yttrium nickel germanide (Y2NiGe6) (space group Cmmm) was studied in DFT-r2SCAN, where its worst-axis ρ0λ equals 63.0 ×10⁻¹⁶ Ω m². intermetallic Fe4Rh2Pd3 (space group P-3m1) was studied in DFT-r2SCAN, where its worst-axis ρ0λ equals 13.4 ×10⁻¹⁶ Ω m² and its degree of transport spin polarisation equals 80 %. intermetallic IrZn5 (space group Cmmm) was studied in DFT-r2SCAN, where its worst-axis ρ0λ equals 12.5 ×10⁻¹⁶ Ω m². Within r2SCAN+rVV10, scandium bismuth telluride (Sc2BiTe) (space group R3m) is found to have a worst-axis ρ0λ of 65.2 ×10⁻¹⁶ Ω m² and a degree of transport spin polarisation of -14 %. intermetallic Ca2Au7Zn (space group P-4m2) was studied in DFT-r2SCAN, where its worst-axis ρ0λ equals 17.9 ×10⁻¹⁶ Ω m². Within DFT-r2SCAN, strontium palladium arsenide (Sr2Pd6As3) (space group P-62m) is found to have a worst-axis ρ0λ of 43.1 ×10⁻¹⁶ Ω m². Within DFT-r2SCAN, intermetallic ScNi2In2 (space group P-3m1) is found to have a worst-axis ρ0λ of 21.3 ×10⁻¹⁶ Ω m². intermetallic Zr2ZnGa (space group P21/m) was studied in DFT-r2SCAN, where its worst-axis ρ0λ equals 21.3 ×10⁻¹⁶ Ω m². SrPtZn4 (space group P-6m2) was studied in DFT-r2SCAN, where its worst-axis ρ0λ equals 15.4 ×10⁻¹⁶ Ω m². lanthanum magnesium silicide (LaMgSi) (space group P4/nmm) was studied in DFT-r2SCAN, where its worst-axis ρ0λ equals 64.9 ×10⁻¹⁶ Ω m² and its degree of transport spin polarisation equals 30 %. Within DFT-r2SCAN, LiTa2Ru3 (space group P4/mmm) is found to have a worst-axis ρ0λ of 18.3 ×10⁻¹⁶ Ω m². Sc3Zr2N4 (space group R-3m) was studied in DFT-r2SCAN, where its worst-axis ρ0λ equals 76.6 ×10⁻¹⁶ Ω m². Within DFT-r2SCAN, La2Ir3AgGe4 (space group P-4m2) is found to have a worst-axis ρ0λ of 63.1 ×10⁻¹⁶ Ω m². barium platinum silicide (BaPt2Si) (space group Pnma) was studied in DFT-r2SCAN, where its worst-axis ρ0λ equals 65.2 ×10⁻¹⁶ Ω m². Within r2SCAN+U+rVV10, KCu2MnCl6 (space group C2/c) is found to have a worst-axis ρ0λ of 349 ×10⁻¹⁶ Ω m² and a degree of transport spin polarisation of 100 %. Within DFT-r2SCAN, intermetallic Sc2Au3Al5 (space group Cmc21) is found to have a worst-axis ρ0λ of 88.3 ×10⁻¹⁶ Ω m². MnIrSe4 (space group P2/m) was studied in r2SCAN+rVV10, where its worst-axis ρ0λ equals 42.8 ×10⁻¹⁶ Ω m². Within DFT-r2SCAN, intermetallic MgV2Ni9 (space group P4/mmm) is found to have a worst-axis ρ0λ of 53.2 ×10⁻¹⁶ Ω m². Within DFT-r2SCAN, CuGeP2 (space group I-42d) is found to have a worst-axis ρ0λ of 14.5 ×10⁻¹⁶ Ω m². Within DFT-r2SCAN, intermetallic YCu10Zn2 (space group Fmmm) is found to have a worst-axis ρ0λ of 15.7 ×10⁻¹⁶ Ω m². Within r2SCAN+rVV10, In3Sn2GeTe6 (space group C2/m) is found to have a worst-axis ρ0λ of 21.1 ×10⁻¹⁶ Ω m². Within DFT-r2SCAN, tungsten rhodium boride (W2RhB2) (space group P4/mbm) is found to have a worst-axis ρ0λ of 18.7 ×10⁻¹⁶ Ω m². Within DFT-r2SCAN, ordered Ba0.5Ca0.5Au (space group Amm2) is found to have a worst-axis ρ0λ of 29.5 ×10⁻¹⁶ Ω m². Within DFT-r2SCAN, strontium rhodium boride (Sr3Rh7B2) (space group R-3m) is found to have a worst-axis ρ0λ of 21.8 ×10⁻¹⁶ Ω m². intermetallic Ta4VMo3 (space group Pmmm) was studied in DFT-r2SCAN, where its worst-axis ρ0λ equals 14.5 ×10⁻¹⁶ Ω m². Within DFT-r2SCAN, LaMgCo (space group Cmcm) is found to have a worst-axis ρ0λ of 56.6 ×10⁻¹⁶ Ω m². Within r2SCAN+rVV10, barium rhodium iridium germanide (Ba2RhIrGe2) (space group P-4m2) is found to have a worst-axis ρ0λ of 63.3 ×10⁻¹⁶ Ω m² and a degree of transport spin polarisation of -13 %. Within DFT-r2SCAN, intermetallic Mo3Rh5 (space group Cmmm) is found to have a worst-axis ρ0λ of 10.1 ×10⁻¹⁶ Ω m². intermetallic Sr2Au6Zn3 (space group R-3c) was studied in DFT-r2SCAN, where its worst-axis ρ0λ equals 18.8 ×10⁻¹⁶ Ω m². intermetallic TaNb12Au3 (space group Pmmm) was studied in DFT-r2SCAN, where its worst-axis ρ0λ equals 22.0 ×10⁻¹⁶ Ω m². Within r2SCAN+rVV10, intermetallic Ca2InBi4 (space group I4/mmm) is found to have a worst-axis ρ0λ of 29.2 ×10⁻¹⁶ Ω m². Within DFT-r2SCAN, intermetallic VFe4Pt5 (space group P4/mmm) is found to have a worst-axis ρ0λ of 44.2 ×10⁻¹⁶ Ω m².